crystal, system, functional, remark, result
"OH/NH-covered β-Si3N4(0001), with 6.0 OH nm⁻² and 6.0 NH nm⁻²", "reaction N-H* + RuO4 → N-RuO3(OH)*, 1.50 nm² cell, gas at 10 Pa", transition-state theory on optB88-vdW//r2SCAN+rVV10, r2SCAN+rVV10 missed its lab check on sticking probabilities; a lower path may exist; the slab has a lower form; with estimated vibrations, "log10 of the surface reaction rate constant relative to the adsorbed state, k in s⁻¹, T = 250 °C -7.9"
bare Ru(0001), "reaction MoO2Cl2 → MoO2Cl* + Cl* at a full inhibitor layer of acetic acid (bound by AcOH → C2H3O2* + ½ H2; 7.6 per nm²), less one molecule per cell,, 1.57 nm² cell, gas at 10 Pa", transition-state theory on optB88-vdW//r2SCAN+rVV10, "not checked against measurements; from a constrained structure, not a true saddle; the adsorbed precursor is ionized, so this holds only at about one per cell; the top may be a constrained point on the way into the layer; with estimated vibrations", "log10 of the surface reaction rate constant relative to the adsorbed state, k in s⁻¹, T = 400 °C 9.9"
"W (110), bare", "reaction [C5H7O2]* + Hf(MeCp)2Me(OMe) → Me* + [C5H7O2]Hf(MeCp)2(OMe)* (Hf(MeCp)2Me(OMe) = methoxo(methyl)bis(methylcyclopentadienyl)hafnium) at a full inhibitor layer of acetylacetone (enol) (bound by Hacac → C5H7O2* + ½ H2; 2.7 per nm²), 1.48 nm² cell, gas at 10 Pa", transition-state theory on optB88-vdW//r2SCAN+rVV10, not checked against measurements; an unconfirmed saddle; with estimated vibrations, "log10 of the surface reaction rate constant relative to the adsorbed state, k in s⁻¹, T = 250 °C -15.9"
amorphous Al2O3 film surface with an areal OH density of 7.2/nm², "reaction Si(nBu)(OH)3 → C4H11O3Si* + H* (by O-H scission; Si(nBu)(OH)3 = butyltrihydroxysilane), 1.11 nm² cell, gas at 10 Pa", transition-state theory on optB88-vdW//r2SCAN+rVV10, r2SCAN+rVV10 missed its lab check on sticking probabilities; crowded by its periodic images; one patch of a glass that a learned potential made; the slab has a lower form, "log10 of the surface reaction rate constant relative to the adsorbed state, k in s⁻¹, T = 250 °C 8.7"
amorphous SiO2 film surface with an areal OH density of 4.1/nm², "reaction O-[C5H13O2Si]* + Hf(NMe2)4 → O-Hf(NMe2)3* + [C5H13O2Si]NMe2 (Hf(NMe2)4 = tetrakis(dimethylamido)hafnium) at a full inhibitor layer of trimethoxy(propyl)silane (bound by Si(nPr)(OMe)3 + H* → SiC5H13O2* + CH4O; 2.8 per nm²), 1.45 nm² cell, gas at 10 Pa", transition-state theory on ωB97M-V//r2SCAN+rVV10, not checked against measurements; one patch of a glass that a learned potential made; the slab has a lower form; with estimated vibrations, "log10 of the surface reaction rate constant relative to the adsorbed state, k in s⁻¹, T = 250 °C -12.6"
bare Cu(111), "reaction Hf(NMe2)4 → Hf(NMe2)3* + NMe2* (Hf(NMe2)4 = tetrakis(dimethylamido)hafnium) at a full inhibitor layer of benzotriazole (bound by benzotriazole → C6H4N3* + ½ H2; 4.7 per nm²), less one molecule per cell,, 1.48 nm² cell, gas at 10 Pa", transition-state theory on rev-vdW-DF2//r2SCAN+rVV10, "not checked against measurements; from a constrained structure, not a true saddle; the inhibitors move aside, over an unknown barrier; with estimated vibrations", "log10 of the surface reaction rate constant relative to the adsorbed state, k in s⁻¹, T = 250 °C -19.5"
hydroxylated m-ZrO2(-111) surface (4.5 bridging OH/nm²), "reaction O-[C6H11]* + Ru(EtCp)2 → O-Ru(EtCp)* + [C6H11]EtCp* (Ru(EtCp)2 = bis(ethylcyclopentadienyl)ruthenium) at a full inhibitor layer of 3-hexyne (bound by hexyne + H* → C6H11*; 3.0 per nm²), 1.33 nm² cell, gas at 10 Pa", transition-state theory on rev-vdW-DF2//r2SCAN+rVV10, "not checked against measurements; from a constrained structure, not a true saddle; with estimated vibrations", "log10 of the surface reaction rate constant relative to the adsorbed state, k in s⁻¹, T = 250 °C -64.7"
bare TiN(100) surface, "reaction [C4H7O]* + Ru(EtCp)2 → EtCp* + [C4H7O]Ru(EtCp)* (Ru(EtCp)2 = bis(ethylcyclopentadienyl)ruthenium) at a full inhibitor layer of butanal (bound by butanal → C4H7O* + ½ H2; 5.6 per nm²), less one molecule per cell,, 1.78 nm² cell, gas at 10 Pa", transition-state theory on optB88-vdW//r2SCAN+rVV10, "not checked against measurements; from a constrained structure, not a true saddle; with estimated vibrations", "log10 of the surface reaction rate constant relative to the adsorbed state, k in s⁻¹, T = 250 °C -27.3"
"Mo (110), bare", "reaction MoO2Cl2 → MoO2Cl* + Cl* at a full inhibitor layer of N,N-dimethylaniline (bound by PhNMe2 → C8H10N* + ½ H2; 2.0 per nm²), 1.54 nm² cell, gas at 10 Pa", transition-state theory on optB88-vdW//r2SCAN+rVV10, "not checked against measurements; a higher saddle may lie on the way; from a constrained structure, not a true saddle; with estimated vibrations", "log10 of the surface reaction rate constant relative to the adsorbed state, k in s⁻¹, T = 400 °C 4.2"
"W native oxide, modeled as a-WO3 with 4.1 OH/nm²", "reaction MoCl5 → MoCl4* + Cl* at a full inhibitor layer of butanethiol (bound by BuSH + OH* → C4H9S* + H2O; 4.1 per nm²), less one molecule per cell,, 1.46 nm² cell, gas at 10 Pa", transition-state theory on optB88-vdW//r2SCAN+rVV10, "not checked against measurements; from a constrained structure, not a true saddle; one patch of a glass that a learned potential made; with estimated vibrations", "log10 of the surface reaction rate constant relative to the adsorbed state, k in s⁻¹, T = 400 °C 1.8"
amorphous TiO2 film surface with an areal OH density of 4.1/nm², "reaction MoCl5 → MoCl4* + Cl* at a full inhibitor layer of bis(dimethylamino)dimethylsilane (bound by SiMe2(NMe2)2 + H* → SiC4H12N* + C2H7N; 2.0 per nm²), less one molecule per cell,, 1.46 nm² cell, gas at 10 Pa", transition-state theory on HSE06-D3(BJ)//r2SCAN+rVV10, "not checked against measurements; from a constrained structure, not a true saddle; one patch of a glass that a learned potential made; with estimated vibrations", "log10 of the surface reaction rate constant relative to the adsorbed state, k in s⁻¹, T = 400 °C 9.6"
"Si0.5Ge0.5(100), with OH on each dimer's Si and H on its Ge, on alternate sides of the row", "reaction Ge-H* + BuSH → Ge-SBu* + H2 (BuSH = butanethiol), 1.22 nm² cell, gas at 10 Pa", transition-state theory on HSE06-D3(BJ)//r2SCAN+rVV10, r2SCAN+rVV10 missed its lab check on sticking probabilities; one random arrangement of the alloy; with estimated vibrations, "log10 of the surface reaction rate constant relative to the adsorbed state, k in s⁻¹, T = 250 °C -4.0"